Calculations on the reaction HCOOH* → HCO* + OH* on Ir(111) precovered with 1.9 (Cp) per nm² (surface cell area 1.61 nm²) with r2SCAN+rVV10//rev-vdW-DF2 (remark: the same calculation in rev-vdW-DF2 missed its lab check on clean surfaces' barriers; the layer has a lower arrangement that the search missed) yield an E_TS − E_IS, with the adsorbed reactant as initial state of 0.22 eV and an activation energy of the reverse reaction from the separately adsorbed products of 0.34 eV.
Calculations on a nitrogen atom occupying an oxygen lattice site in monoclinic ZrO2 (O site with CN = 3, q = -1, defect conc. 1E20/cm3, excl. free-carrier scattering) with HSE06 (partly with r2SCAN force constants) + T-matrix and Boltzmann transport (remark: the same calculation in r2SCAN missed its lab check on dopants that give free carriers; the defect's scattering is probably a little low; the host's anharmonic force constants fit less well than usual) yield a mean phonon relaxation rate due to defect scattering at 1.5 THz of 0.13 ns⁻¹, a mean phonon relaxation rate due to defect scattering at 2 THz of 0.40 ns⁻¹ and a mean phonon relaxation rate due to defect scattering at 8 THz of 22 ns⁻¹.
With rev-vdW-DF2, we obtain for the TS for inward diffusion of N at Cu(110) (1.8 nitrogen atoms nm⁻², on the path linking the energetically preferred shallow (≤ 2.15 Å) and deeper (2.15–4.3 Å) subsurface positions) (remark: a whole plane shifted sideways, so it may depend on the slab's size) a maximal displacement magnitude among host atoms of 0.82 angstrom and an elastic strain energy stored in the host lattice of 1.24 eV.
With DD-PBE0 on HSE06 geometries, we obtain for an aluminum–zirconium defect pair (Al_La–Zr_La) in hexagonal La2O3 in P-3m1 (charge 0, spin 1/2, about Cs symmetry, nucleus: Zr with 5 O at 2.05 to 2.34 Å and 1 Al at 3.12 Å, part of the defect and with the most spin) (remark: not checked against measurements; this charge is never the stable one) a C_Q(⁹¹Zr) of -71.7 MHz.
With r2SCAN on r2SCAN+rVV10 geometries, we obtain for an N atom (bonded to 2 C, and to Al of the surface) of intact adsorbed pyridine on pristine surface of amorphous Al2O3 (coverage 0.90 × 10¹⁴ cm⁻²) (remark: one small patch, and a learned potential made the glass; a bond of the surface opens; less sure, as electrons probably drifted into a level that the hole pulls down) an atoms-in-molecules (AIM) charge on N with the core vacancy present and its charge counted of -1.28 e and an increase in the adsorbate's Bader electron population with the core hole (an overestimate of the charge transfer) of 0.21.
Calculations on the band of the antisymmetric C-H stretch of CH3 bonded to N (mixed with the symmetric C-H stretch of CH3 bonded to N; the 3rd highest in wavenumber of 3 such; one mode per cell) at the reacting site after the step Hf(NMe2)4 → Hf(NMe2)3* + NMe2* on pristine GaN(10-10) (cell area 1.0 nm²) with GGA-PBEsol (remark: the product may have lower forms) yield a band position (harmonic approximation) of 2877 cm^-1.
With HSE06 hybrid DFT, we obtain for oxygen-vacancy–nitrogen complex near the interface of an amorphous Hf0.5Zr0.5O2 film on amorphous SiO2 (d_int = 1.2 Å (in a-Hf0.5Zr0.5O2, from interface #1)) (remark: one site in one model; the defect moves or rebonds away from this site) a net magnetic moment (spin only) in charge state +3 of 2 μ_B, a shortest bond distance from the N atom, to a neighbouring O, charge state +3 of 1.194 angstrom, an IAO charge of the N atom, charge state +3 of -0.18 e and a maximum Hirshfeld spin moment on a single atom (N), charge state +3 of 0.82 μ_B.
With PBE0-D3(BJ)//ωB97X-D3(BJ), we obtain for gaseous VCpF⁻ (quintet, anion of: (cyclopentadienyl)fluorovanadium) (remark: the triplet is spin-contaminated, so the true gap may differ much; a ground state's spin is unsure; the ion is at best metastable) an electronic energy difference (triplet minus quintet) of 0.06 eV.
With r2SCAN+rVV10, we obtain for rock salt Al0.75Sc0.25N with Ca on 2.08% of the cation sites and O on 2.08% of the anion sites (stress-free, one quasi-random Al35Sc12CaN47O cell) an ECN of N of 5.8, an average bond distance of N to its bonded neighbors of 2.080 angstrom, an ECN of O of 5.1 and an average bond distance of O to its bonded neighbors of 2.119 angstrom.
With r2SCAN meta-GGA, we obtain for an In atom (bonded to 5 O; to 6 O without the defect; 2.20 Å from the defect) at an O vacancy holding one H (charge -1; as H on metal; the missing O was bonded to 2 In, 1 Ga and 1 Zn; nearest metals In at 1.8 Å, In at 2.2 Å, Ga at 2.4 Å, Zn at 2.8 Å and Zn at 3.4 Å) in a-InGaZnO (In:Ga:Zn = 2:1:3) (remark: not checked against measurements; a learned potential made the glass; it may ionize in a larger cell; metals trap two of the electrons, and in HSE06 such forms are almost never as stable as charge +1; includes a lasting rearrangement of the glass; without the cell's charged background, about 0.2 eV higher per unit of positive charge; with the core hole its sign may differ) an initial-state indium 1s core-electron binding energy minus its mean value in the film without defects of 0.55 eV and an In 1s binding energy shift without final-state effects, relative to the same atom in the absence of the defect of 0.35 eV.
With DD-PBE0, we obtain for interstitial molecular O2 in amorphous In-Ga-Zn-O with In:Ga:Zn of 3:1:2 (averaged over void-adjacent sites) (remark: a learned potential made the glass; not checked against measurements, and a related check on crystals missed) an effective U of the defect of 0.15 eV.
With HSE06 hybrid DFT, we obtain for interstitial H in amorphous Sn-Zn-O with an Sn/Zn atomic ratio of 1/1 (155-atom cell, configuration 2, Fermi energy at the conduction band edge, ½H2 reference) (remark: a learned potential made the glass; the activation energy is too high, to judge by measurements on In-Ga-Zn oxides) a sum of the lowest formation energy and the long-range migration barrier, charge +1 of -0.10 eV.
With harmonic transition-state theory on rev-vdW-DF2, we obtain for splitting of Al(C2H5)3Cl* into Al(C2H5)2Cl* + C2H5* on the mixed aluminum/ruthenium-terminated RuAl(110) surface (remark: this method missed its lab check on barriers; a bond is so stretched that an adsorbate may be little more than its pieces) a log10 k_f(200 °C) in s⁻¹ of 8.0, a log10 k_f(300 °C) in s⁻¹ of 8.8 and a log10 k_f(400 °C) in s⁻¹ of 9.4.
With DD-PBE0 on HSE06 geometries, we obtain for a magnesium–magnesium defect pair (Mg_Si–Mg_Si) in 4H-SiC in P63mc (4H polytype, charge -1, spin 3/2, on the hexagonal site of Si and the quasi-cubic site of Si, about C1 symmetry, nucleus: Mg with 4 C at 2.05 to 2.17 Å, part of the defect, 2.07 Å from the atom with the most spin) a Voronoi spin population of the atom of 0.089 electrons.
With HSE06//r2SCAN+rVV10, we obtain for restructured bare β-Si3N4(0001) after 2 N → 3 O substitution at 5.3 nm⁻² (1.50 nm² surface cell) (remark: a rebuilt layer, which a real surface needn't reach; the slab may be too thin) a vacuum level offset between the modified and unmodified surfaces (modified minus unmodified), referenced to the bulk-like region of the slab of 0.36 eV.
With HISS, we obtain for interstitial H near the interface of SiO2 on relaxed Si0.25Ge0.75(001) (0.4 Å into the Si0.25Ge0.75 from interface 1, bonded to 2 Si at charge +1, bonded to 1 Si at charge -1) (remark: one site in one model; its rebonding leaves an atom further out short of a bond; the same calculation in HSE06 missed its lab check) an effective electron correlation energy, U_eff, of the defect in charge state 0 of -0.39 eV.
Calculations on H adatom on the mixed Co/Si-terminated CoSi(100) surface with 1.9 Cp per nm² preadsorbed (surface cell area 1.56 nm²) with optB88-vdW//rev-vdW-DF2 (remark: the same calculation in rev-vdW-DF2 missed its lab check on clean surfaces) yield a ΔE_form, H2(g) reference of -0.25 eV.
Calculations on Ni_4 on bare Si(100)-p(2×2) with tilted (buckled) dimers (lowest-energy structure found, unreacted with the surface) with r2SCAN+rVV10 (remark: this method missed its lab check; an atom lies within the surface; the lowest form lies wholly beneath the top layer; rests on an intact structure that is metastable against reacting with the surface; the flat form may be barely stable, or a saddle; the flat form isn't level) yield a formation energy per atom with respect to bulk metal of -0.01 eV and a binding energy per atom relative to free atoms (positive = bound) of 4.86 eV.
Calculations on the gas-phase protonolysis TS for Ta(CH3)3Cl2 + HBr → Ta(CH3)2BrCl2 + CH4 (S = 0 pathway) with ωB97X-D3(BJ) yield a d(Ta–C) of the breaking bond of 2.28 angstrom, a Ta-C Mayer bond order (breaking bond) of 0.85, a d(H–Br) of the breaking bond of 1.55 angstrom, a H-Br Mayer bond order (breaking bond) of 0.68, a bond-forming Ta···Br distance of 3.04 angstrom and a Mayer bond order of the forming Ta-Br bond of 0.32.
Calculations on monoclinic Ga2O3 in C2/m (β-Ga2O3 structure, b < c < a, β = 104°, uniaxial compression along [001], all other stress components relaxed) with r2SCAN meta-GGA (remark: past the first instability in r2SCAN) yield a true stress in compression at 24% strain of 91.8 GPa, a true stress in compression at 24.2% strain of 93.7 GPa, a true stress in compression at 24.5% strain of 93.7 GPa, a true stress in compression at 25% strain of 93.2 GPa, a true stress in compression at 25.5% strain of 88.1 GPa and a true stress in compression at 26% strain of 77.1 GPa.
Calculations on N2O(ads) → N2(ads) + O(ads) on Mo(110) at a Cl precoverage of 8.9 nm⁻² (surface cell area 1.12 nm²) with optB88-vdW//rev-vdW-DF2 (remark: the same calculation in rev-vdW-DF2 missed its lab check on clean surfaces' barriers; the layer rearranges into a higher form than its reference, and a lower one may exist; an adsorbed state may be short-lived; the barrier may be far too high, as the path may not begin at the reactant's lowest pose) yield an E_TS − E_IS, with the adsorbed reactant as initial state of 0.43 eV.
With r2SCAN meta-GGA, we obtain for a Zn atom (bonded to 5 O at 2.01 to 2.35 Å) in amorphous indium-zinc oxide (5:1 In:Zn) (quenched, defect-free, sample ID 4) (remark: such values missed their lab check; a learned potential made the glass) a ⁶⁷Zn quadrupole coupling constant (C_Q) of 28.0 MHz and an EFG tensor asymmetry of 0.59.
Calculations on a copper atom occupying a zinc lattice site in cubic MgZn7Se8 in F-43m (atomically ordered alloy, substitution at the 4b Wyckoff site, 4 neighbouring Se atoms, average site–Se distance 2.47 Å) with DD-RSH-CAM yield a shortest Cu–Se separation, defect charge 0 of 2.43 angstrom, a displacement of Cu from the lattice site in charge state 0 of 0.01 angstrom, a shortest Cu–Se separation, defect charge -1 of 2.45 angstrom and a displacement of Cu from the lattice site in charge state -1 of 0.01 angstrom.
Calculations on the gas-phase dissociative ionization e⁻ + Sc(iPr)Cl2 → ScCl2⁺ + iPr + 2 e⁻ with CCSD(T)//ωB97X-D3(BJ) (remark: not checked against measurements) yield a thermodynamic energy threshold E_thr at 0 K of 10.01 eV.